Calculated properties

When Ga on Al's site next to a vacancy of N in wurtzite AlN (P63mc) (charge +3, atom: Al with 4 N at 1.83 to 2.20 Å and 3 Al at 2.64 Å, 2.6 Å from the defect) is calculated with HSE06 ΔSCF on r2SCAN geometries (remark: such values missed their lab check, which had only other elements), the Al 2p BE shift vs. pristine crystal is 1.76 eV.

When an Al atom (bonded to 1 H at 1.77 Å and 4 O at 1.81 to 1.87 Å; bonded to the added H; 5.3 Å into the amorphous Al2O3 from the other interface) at interstitial H (charge -1; 4.7 Å into the amorphous Al2O3 from the interface) in a stack of a-HfO2-coated a-Al2O3 is calculated with PBEsol ΔSCF on HSE06 geometries (remark: atoms' shifts narrowly missed their lab check; one small model of the interface; the frozen core made Al's shifts 12% off in test molecules), the Al 2p XPS peak shift toward higher binding energy from the average position inside the amorphous Al2O3 before the defect is introduced is -0.48 eV, the initial-state part of ΔE_B(Al 2p) w.r.t. the mean E_B of interior sites in amorphous Al2O3 with the defect absent is -0.33 eV and the final-state term in ΔE_B(Al 2p), taking the interior mean of the defect-free amorphous Al2O3 as zero is -0.15 eV.